Formula  Symmetry  Case  Theory  Remark  Distance from In to Si (the 3 nearest Si) [Å]  Stretching force constant between In and Si (the 3 nearest Si) [eV/Å²]  Distance from In to Si (the 4th nearest Si) [Å]  Stretching force constant between In and Si (the 4th nearest Si) [eV/Å²]
4H-silicon carbide  P6_3mc  C-site In, 4H polytype, hexagonal (h) C site, charge -1  HSE06  from a small supercell, whose images affect the defect strongly  2.24  17.9  2.26  16.3